Crystal & Symmetry & Case & Functional & Calculated gap between filled and empty levels [eV] \\
\hline
HfSnS2Se2 & P3m1 & Bi substituting for Sn, 1 in 4 & DFT-HSE06 & 0.000 \\